Calculated properties

CdMnTe2 in P-3m1, trigonal
functional: LDA (VWN)
DOS near E_F (about ±0.2 eV): 0.687 states/eV per atom
average Fermi velocity: 3.608 10⁵ m/s
spin polarisation in the vicinity of the Fermi level: -11.60 %
maximum site-projected spin moment: 3.834 μ_B

Ge2Sb2Se2Te3 in Cm
functional: DFT-HSE06
calculated bandgap: 0.00 eV

ordered Sc0.4In0.2Al0.4N in I4/mmm, tetragonal, under uniaxial strain of -1% in the [001] direction
functional: DFT-r2SCAN
electron effective mass m*: 0.34 mₑ

Ag3Bi in Pm-3m, cubic
functional: DFT (LDA)
atomic volume: 18.9 Å³/atom

ordered Sn0.5Ge0.5S0.25Se0.75 in Pm, monoclinic, under biaxial strain of +2.4% in the (001) plane
functional: rev-vdW-DF2
remark: doubtful: the k-points may have missed a band edge, or a crossing of bands
electron effective mass m*: 0.28 mₑ

Fe4Co3Ni in Pmm2, orthorhombic
functional: EAM (force field)
atomic volume: 11.3 Å³/atom

ZrTaSiGe in Pmmm, orthorhombic
functional: DFT-PBE
DOS near E_F (about ±0.2 eV): 0.468 states/eV per atom

KLaRu2O6 in P4/mmm, -3% biaxial strain in the (100) plane
functional: DFT-PBEsol
atomic volume: 11.5 Å³/atom

NbMoS4 in P-6m2, hexagonal
functional: DFT (LDA)
atomic volume: 17.5 Å³/atom

SbTaC2 in R3m, rhombohedral
functional: PBE+D3(BJ)
remark: without LO-TO splitting
highest Γ-point phonon frequency: 719 1/cm

cubic CuCr2O4
functional: PBE+U
lattice parameter a: 8.454 Å
measured: a = 8.35 Å (spinel)

FeBN2 in P-6m2
functional: rVV10
calculated bandgap: 0.00 eV

ordered In0.5Ga0.5P0.5As0.5 in P3m1, trigonal
functional: DFT (LDA)
lowest zone-center optical phonon frequency (negative if imaginary): 53.36 1/cm

alpha-cristobalite-like CO2
functional: DFT (LDA)
calculated minimum direct band gap: 6.621 eV

DyPtBi in F-43m, -1% biaxial strain in the (001) plane
functional: PET-OMat-S (machine-learned potential)
E(ε) − E(0): 2.406 meV atom⁻¹
average in-plane normal stress (+ tensile, − compressive): -1.541 GPa

Mg2ZnO3 in P-3m1, trigonal, under uniaxial strain of -2% in the [0001] direction
functional: rigid-ion Morse (force field)
E(ε) − E(0): 3.201 meV atom⁻¹
uniaxial tensile stress (negative in compression): -5.409 GPa